Simulation summary

With CCSD(T)//ωB97X-D3(BJ), we obtain for the gas-phase DEA reaction CoOI + e⁻ → CoI⁻ + O (remark: not checked against measurements; a ground state's spin is unsure) a thermochemical threshold energy at 0 K of 2.86 eV.

Calculations on the gas-phase ion-pair formation e⁻ + CrO2H(OiPr) → Cr(O)H(OiPr)⁺ + O⁻ + e⁻ with ωB97M-V//ωB97X-D3(BJ) (remark: not checked against measurements; the double hybrid and the other functionals disagree) yield a thermochemical threshold energy at 0 K of 11.80 eV.

Calculations on the gas-phase dissociative ionization e⁻ + AlCl2(OEt) → AlCl(OEt)⁺ + Cl + 2 e⁻ with ωB97M-V//ωB97X-D3(BJ) (remark: not checked against measurements) yield a thermochemical threshold energy at 0 K of 12.18 eV.

With PBE0-D3(BJ)//ωB97X-D3(BJ), we obtain for dissociative ionization of gaseous ReO<sub>2</sub>(OH) to ReO<sub>2</sub>⁺ + OH + 2e⁻ by electron impact (remark: not checked against measurements; a ground state's spin is unsure) a thermochemical threshold energy at 0 K of 14.35 eV.